Simulation summary

Calculations on an O atom (neighbours Ga at 1.82 Å (which has 3 O), In at 2.18 Å (5 O), In at 2.18 Å (6 O); 3.13 Å from the defect) at an O vacancy (charge +1; the missing O was bonded to 3 In and 1 Ga; nearest metals In at 1.7 Å, Ga at 2.0 Å, In at 2.5 Å, In at 2.5 Å and Zn at 3.3 Å) in amorphous InGaZnO4 of low density (5.53 g/cm³) with HSE06 on r2SCAN geometries (remark: a learned potential made the glass; this form is never the stable one in HSE06) yield a s-orbital spin population in the atom's PAW sphere of 0.004 electrons and a p component of the local spin magnetization in the PAW sphere of 0.054 electrons.
Calculations on the reaction iPrOH → C3H7O* + H* (by C-H scission; iPrOH = isopropanol) on bare Ru(0001) slab (supercell area 1.01 nm², p_gas = 10 Pa) with transition-state theory on optB88-vdW//r2SCAN+rVV10 (remark: r2SCAN+rVV10 missed its lab check on sticking probabilities) yield an E_a(from adsorbed state, 250 °C) in the Arrhenius rate law of 0.61 eV, a log10 of the first-order rate constant for reaction of the adsorbed species, in s⁻¹, at 250 °C of 6.2, a decadic logarithm of the reverse reaction rate constant, k in s⁻¹, at 250 °C of 5.5 and a lg of the reactive collision probability at the surface at 250 °C of -2.1.
Calculations on the gas-phase reaction SiMeCl3 → SiCl3 + Me with ωB97M-V//PBE0-D3(BJ) yield a bond dissociation enthalpy at 298 K of 400.9 kJ mol⁻¹, a reaction Gibbs energy, Δ_rG, at T = 298 K and p = 1 bar of 352 kJ mol⁻¹, a reaction Gibbs energy, Δ_rG, at T = 500 K and p = 1 bar of 318 kJ mol⁻¹ and a reaction Gibbs energy, Δ_rG, at T = 700 K and p = 1 bar of 285 kJ mol⁻¹.
Calculations on the reaction Si-H + HF → Si-F + H2 of one molecule with one Si-H bond in hydrogenated amorphous silicon carbonitride (SiCN:H) with 39% H (modelled as Si36N22C28H54) (at one 1.49 Å bond picked as typical, with the attacked Si bonded to 1 H and 3 C, and the leaving H to 1 Si) with PBE0-D3(BJ) on r2SCAN+rVV10 geometries (remark: the glass is a bond-switching model) yield a calculated E_g (Γ point, unreacted cell without the molecule) of 5.46 eV, a calculated HOMO–LUMO gap of the reactant-complex cell at Γ of 5.49 eV, a calculated E_g(Γ) at the transition state of 5.13 eV and a calculated Γ–Γ gap of the periodic cell in the product configuration of 5.52 eV.
With PW6B95-D3(BJ)//ωB97X-D3(BJ) (ωB97X-V for some structures), we obtain for the reactant complex of the gas-phase ligand exchange Mo(N(CH3)2)4 + Al(CH3)2Cl → Mo(N(CH3)2)3Cl + Al(N(CH3)2)(CH3)2 (singlet) (remark: not checked against measurements) a H − H(separated reactants) at 298 K of -136.2 kJ mol⁻¹.
With ωB97M-V//ωB97X-D3(BJ), we obtain for the gas-phase dissociation AgCl(PH3)⁻ → Ag(PH3) + Cl⁻ (remark: not checked against measurements) a dissociation energy at 0 K of 1.10 eV.
With TASK on r2SCAN geometries, we obtain for Si3Ge (P-4m2) with B on 0.694% of the Si sites (2.5×10²⁰ cm⁻³) (ordered alloy, periodic array of neutral dopants, site beside 4 Si, at the undoped r2SCAN lattice, site symmetry -42m, no spin-orbit coupling) (remark: not checked against measurements; another form is close in energy, and other methods may prefer it) a doped-to-undoped band velocity ratio at the Fermi surface, corrected for supercell band folding of 0.99, a spectral weight of the band crossing E_F after unfolding of 99 %, a fraction of the band's weight on boron at the Fermi surface of 0.9 % and a contribution of the replaced host atom to the band at the Fermi surface before doping of 0.5 %.
With r2SCAN+rVV10, we obtain for Zn+V co-substituted AlN in the zinc blende structure (cation site fractions: Zn 25%, V 12.5%) (unstressed, disorder represented by a single Al30Zn12V6N48 quasirandom cell) a V/N_cation of 21.70 Å³.
With r2SCAN+rVV10, we obtain for a shorted MIM structure with iridium-terminated IrAl(001) plates and a (001)-oriented P4mm PbTiO3 insulator (single-domain TiO2-terminated slab, 17 cation layers thick, CsCl-type IrAl constrained to the slab's in-plane lattice, abrupt contacts) (remark: not checked against measurements; the electrode is strained by up to 8.3%; carriers spilled into the film in r2SCAN+rVV10, so barriers and fields reflect a pinned band edge, not the interface) an out-of-plane E-field in the film (negative if depolarizing) of -2.9 MV/cm.
Calculations on the gas-phase ion-pair formation e⁻ + SiHMeCl2 → SiHCl2⁻ + CH3⁺ + e⁻ with ωB97M-V//ωB97X-D3(BJ) (remark: not checked against measurements) yield a thermochemical onset at 0 K of 11.33 eV.
Calculations on the reaction MoF6 → MoF5* + F* at a full inhibitor layer of bis(dimethylamino)dimethylsilane (bound by SiMe2(NMe2)2 + H* → SiC4H12N* + C2H7N; 2.1 per nm²) on amorphous SiO2 with 4.1 OH/nm² (1.45 nm² surface unit cell) with optB88-vdW//r2SCAN+rVV10 (remark: not checked against measurements; one patch of a glass that a learned potential made; the slab has a lower form) yield a transition-state energy relative to the separated reactants of 1.07 eV and an activation barrier from the adsorbed state of 1.89 eV.
Calculations on the gas-phase reaction Al(NMe2)(OH)2 → Al(OH)2 + NMe2 with PBE0-D3(BJ) yield a length of the Al-N bond to the dissociating ligand before dissociation of 1.763 Å, a total bond order to the leaving ligand (Wiberg-Mayer analysis) of 0.84, a relaxed force constant of the bond that breaks of 402 N/m, a total Bader charge of the departing ligand in the reactant complex of -0.80 e and an electronic bond dissociation energy without fragment relaxation of 377 kJ mol⁻¹.
With r²SCAN, we obtain for a Zn atom (bonded to 4 O at 1.89 to 2.12 Å) in amorphous oxide of In and Zn in the atomic ratio 1:2 (defect-free, melt-quenched sample 2) (remark: such values missed their lab check; a learned potential made the glass) a C_Q(⁶⁷Zn) of -27.3 MHz and an electric field gradient asymmetry parameter of 0.88.
Calculations on PH2 adsorbed on the Si-terminated Mo3Si(110) surface with rev-vdW-DF2 yield a Bader charge on the adsorbate (net) of -0.37 e, a work function change upon adsorption at one adsorbate per 1.35 nm² of -0.07 eV and a highest-frequency harmonic mode of the adsorbate of 2221 1/cm.
With r2SCAN+rVV10//rev-vdW-DF2, we obtain for H2O(ads) → OH(ads) + H(ads) on the Mo(110) surface (remark: the same calculation in rev-vdW-DF2 missed its lab check) an activation barrier relative to the adsorbed reactant of 0.37 eV and an E_TS relative to the gas-phase reactant of -0.43 eV.
With r2SCAN-D4//ωB97X-D3(BJ), we obtain for the reactant complex for HfCl4 + cyclo[OSiH2OSiH2OSiH2] → Hf(OSiH2OSiH2OSiH2Cl)Cl3 in the gas phase (singlet; second reactant: a molecular model of a siloxane ring of three Si; surface modeled: silica) (remark: not checked against measurements) a H − H(separated reactants) at 298 K of -39.9 kJ mol⁻¹.
With optB88-vdW//r2SCAN+rVV10, we obtain for the reaction WF5* + H2 → WHF4* + HF on a-Si3N4 (4.3 NH2/nm², 4.3 NH/nm²) after the reaction N-H* + WF6 → N-WF5* + HF (1.16 nm² surface unit cell) (remark: not checked against measurements; its edge-sharing tetrahedra may be unusually reactive; one patch of a glass that a learned potential made; the precursor's own reaction is doubtful; the products lie above the transition state; the slab has a lower form) an activation barrier from the adsorbed state of 0.96 eV and a transition-state energy relative to the separated reactants of 0.85 eV.
With LDA, we obtain for Hf0.5Zr0.5O2 in the tetragonal P42/nmc structure with Gd replacing 3.12% of the cations and F replacing 1.56% of the anions (unstressed, disorder represented by a single Zr16Hf15GdO63F quasirandom cell) (remark: the same calculation in r2SCAN+rVV10 missed its lab check) an energy above the polar orthorhombic phase (Pca2_1) of 37.0 meV per formula unit.
Calculations on the gas-phase reaction Cu(acac)(SMe2) → Cu(acac) + Me2S (acac: acetylacetonato) with a collision-limit estimate on r2SCAN-D4//PBE0-D3(BJ) (remark: not checked against measurements) yield a log₁₀ of the upper-bound high-pressure-limit rate coefficient in s⁻¹ at 200 °C of 1.2, a log₁₀ of the upper-bound high-pressure-limit rate coefficient in s⁻¹ at 300 °C of 4.1 and a log₁₀ of the upper-bound high-pressure-limit rate coefficient in s⁻¹ at 400 °C of 6.2.
With r2SCAN+rVV10//rev-vdW-DF2, we obtain for CH2OH* dissociation to HCHO* and H* on NiSi(010) with mixed Ni/Si termination (indexed with b < a < c) (remark: not checked against measurements) a reaction energy relative to isolated adsorbed species, without coadsorbate interactions of -0.96 eV.
With r²SCAN, we obtain for interstitial H in amorphous In-Zn oxide (In:Zn = 5:1) (charge -1, as a hydroxyl whose O is bonded to In at 2.12 Å, In at 2.37 Å, with the next O 2.4 Å from H) (remark: a learned potential made the glass; this method's wavenumbers just missed their lab check) an O-H stretching vibration wavenumber without anharmonic correction of 3656 1/cm, an O–H bond distance of 0.971 Å and a H Bader charge of 0.58 e.
With HSE, we obtain for interstitial H next to interstitial H in wurtzite BeO in P63mc (in its lowest form at each charge) (remark: the pair may not be bound; not checked against measurements) a (0/2-) level relative to the valence band maximum of 6.93 eV, a ∂(ε(0/-2) − E_VBM)/∂P of 22 meV/GPa and a pressure derivative of the (0/-2) level depth below the conduction-band minimum of 28 meV/GPa.
With r2SCAN+rVV10//rev-vdW-DF2, we obtain for CHC-covered Si-terminated tetragonal WSi2(112) (1.24 nm² surface supercell) (remark: not checked against measurements; the surface itself rearranges) a mean reaction energy per adsorbate for forming the adlayer from CH4(g) and H2(g), at 0.8 nm⁻² of 2.58 eV, a mean reaction energy per adsorbate for forming the adlayer from CH4(g) and H2(g), at 1.6 nm⁻² of 2.65 eV, a mean reaction energy per adsorbate for forming the adlayer from CH4(g) and H2(g), at 4.8 nm⁻² of 3.22 eV, a mean reaction energy per adsorbate for forming the adlayer from CH4(g) and H2(g), at 6.4 nm⁻² of 3.26 eV, a mean reaction energy per adsorbate for forming the adlayer from CH4(g) and H2(g), at 8.0 nm⁻² of 3.42 eV and a mean reaction energy per adsorbate for forming the adlayer from CH4(g) and H2(g), at 8.8 nm⁻² of 3.53 eV.
Calculations on an O atom (neighbours Zn at 1.89 Å (which has 4 O), Zn at 1.96 Å (4 O), In at 2.05 Å (6 O)) in amorphous oxide with a metal composition of In:Ga:Zn = 1:3:6 (defect-free, melt-quenched sample 4) with LAK ΔSCF on r2SCAN geometries (remark: not checked against measurements; a learned potential made the glass) yield a ΔE_B(O 1s) with respect to the pristine-film O average of -0.57 eV.